Calculated properties

V3WSi2C2 (P3m1, trigonal), at the lattice parameters of V3WAl2C2 by DFT (PBEsol) => basal-plane resistivity due to electron-phonon scattering at 300 K 36.85 μΩ·cm, electron-phonon coupling constant λ 0.791, electronic mean free path at T = 300 K 2.203 nm
HfZr5N6 (P-6m2, hexagonal) by r2SCAN meta-GGA => basal-plane resistivity due to electron-phonon scattering at 300 K 41.09 μΩ·cm, 300 K lattice-scattering resistivity along c 9.882 μΩ·cm, electron-phonon coupling constant λ 0.419, electronic mean free path at T = 300 K 7.601 nm
BaNbNiAs2 (I-4m2, tetragonal) by r2SCAN meta-GGA => basal-plane resistivity due to electron-phonon scattering at 300 K 107.5 μΩ·cm, 300 K lattice-scattering resistivity along c 197.0 μΩ·cm, electron-phonon coupling constant λ 0.591, electronic mean free path at T = 300 K 1.869 nm
Zr4InN2S (P-6m2, hexagonal) by r2SCAN meta-GGA => basal-plane resistivity due to electron-phonon scattering at 300 K 25.59 μΩ·cm, 300 K lattice-scattering resistivity along c 83.06 μΩ·cm, electron-phonon coupling constant λ 0.448, electronic mean free path at T = 300 K 5.770 nm
Ba2GaAl7 (P-4m2) by r2SCAN meta-GGA => basal-plane resistivity due to electron-phonon scattering at 300 K 20.19 μΩ·cm, 300 K lattice-scattering resistivity along c 87.79 μΩ·cm, electron-phonon coupling constant λ 0.297, electronic mean free path at T = 300 K 10.92 nm
LaCuZn2 (R3m, rhombohedral), at the lattice parameters of LaPtZn2 by DFT (PBEsol) => basal-plane resistivity due to electron-phonon scattering at 300 K 39.50 μΩ·cm, 300 K lattice-scattering resistivity along c 157.4 μΩ·cm, electron-phonon coupling constant λ 0.893, electronic mean free path at T = 300 K 3.879 nm
CaLuZn (I4mm, tetragonal) by r2SCAN meta-GGA => basal-plane resistivity due to electron-phonon scattering at 300 K 35.80 μΩ·cm, 300 K lattice-scattering resistivity along c 30.36 μΩ·cm, electron-phonon coupling constant λ 0.307, electronic mean free path at T = 300 K 5.608 nm
ZnScZr2 (P4mm) by r2SCAN meta-GGA => basal-plane resistivity due to electron-phonon scattering at 300 K 108.3 μΩ·cm, 300 K lattice-scattering resistivity along c 232.9 μΩ·cm, electron-phonon coupling constant λ 0.903, electronic mean free path at T = 300 K 1.933 nm